DFT results

crystal	symmetry	case	functional	remark	result
C	Fd-3m, No. 227	substitutional Al dopant (Al_C), charge +1, spin 1, about C3v symmetry, nucleus: C with 4 C at 1.50 to 1.56 Å, 1.5 Å from the atom with the most spin, mean of 6 alike	DD-PBE0 on HSE06 geometries	probably depends on the cell's size	¹³C Fermi contact term a -3.19 MHz; dipolar ¹³C hyperfine coupling constant T (A∥ = a_iso + 2T) 1.72 MHz; net spin within the atom's Voronoi cell 0.023 electrons
wurtzite CoO(0001) with 5.7 bridging OH per nm² (a model of cobalt's native oxide)	-	tetrakis(dimethylamido)hafnium adsorbed on a full inhibitor layer of butanethiol (bound by BuSH + OH* → C4H9S* + H2O; 5.7 per nm²), 1.40 nm² cell, gas at 10 Pa	transition-state theory on rev-vdW-DF2//r2SCAN+rVV10	not checked against measurements; this method nearly closes the oxide's gap; with estimated vibrations	base-10 logarithm of the equilibrium fractional coverage of the intact adsorbate at 250 °C, without reactions -11.3